splitting of SiCl3CH3* into co-products CH3* and SiCl3* on the (0001) face of ruthenium
functional: RPBE//rev-vdW-DF2
remark: not checked against measurements
reaction energy with each species adsorbed separately: -0.96 eV

the reaction H2* + F* → HF* + H* on Mo(110)
functional: rev-vdW-DF2
remark: not checked against measurements
reaction energy with each species adsorbed separately: 0.67 eV